monoclinic MnP₂S₆ (space group C2) by r2SCAN+rVV10 -> calculated 1L band gap 0.80 eV, calculated minimum spin-conserving direct band gap of the monolayer 0.98 eV
monoclinic Ta₂Te₂Se (space group C2/m) by r2SCAN+rVV10 -> calculated 1L band gap 0.00 eV
rhombohedral anhydrous magnesium chloride (space group R3̄m) by HSE06 hybrid DFT -> calculated 1L band gap 7.50 eV
rhombohedral La₂PtBr₂ (space group R3̄m) by r2SCAN+rVV10 -> calculated 1L band gap 0.00 eV
rhombohedral SbSiTe₃ (space group R3̄) by HSE06 hybrid DFT -> calculated 1L band gap 1.57 eV
trigonal zirconium(IV) molybdate (space group P3̄m1) by HSE06 hybrid DFT -> calculated 1L band gap 4.76 eV
monoclinic magnesium fluoroborate (space group C2/m) by HSE06 hybrid DFT -> calculated 1L band gap 10.76 eV
triclinic C₁₀H₁₀CaO₈S₂ (space group P1̄) by HSE06 hybrid DFT -> calculated 1L band gap 3.80 eV
monoclinic SrTcBr₆ (space group C2/m) by r2SCAN+rVV10 -> calculated 1L band gap 1.85 eV, calculated minimum direct band gap of the monolayer 1.85 eV
monoclinic Ca₃Cu₂Br₈ (space group C2/m) by HSE06 hybrid DFT -> calculated 1L band gap 4.33 eV
rhombohedral SnAs₂Te₄ (space group R3̄m) by HSE06 hybrid DFT -> calculated 1L band gap 0.72 eV
trigonal Tl₂PbS₂ (space group P3̄m1) by HSE06 hybrid DFT -> calculated 1L band gap 1.39 eV